Simulation summary

- trigonal Y2Se3 (yttrium(III) selenide) [P-3m1], +0.75% shear strain between [1-100] and [0001]: G0W0+BSE median optical excitation energy 4.804 eV
- Pd3ZnO6 [Cmmm], -0.5% uniaxial strain along [010]: DFT-r2SCAN median optical excitation energy 2.683 eV, energy difference ΔE with respect to the unstrained lattice 0.289 meV/atom, longitudinal stress in uniaxial tension (+) or compression (−) -1.277 GPa